Simulation summary

α-cristobalite SiO2(101) with 4.9 single silanols per nm², band of the Si-O stretch of OH bonded to Si (mixed with the motion of the slab's own bonds; bend of OH bonded to Si; the highest in wavenumber of 3 such; one mode per cell) at the reacting site after the step O-H* + Si(nPr)(OMe)3 → O-Si(nPr)(OMe)2* + MeOH, 1.6 nm² cell; r2SCAN+rVV10 (remark: such values missed their lab check in r2SCAN+rVV10; the product may have lower forms); harmonic vibrational frequency: 1008 cm^-1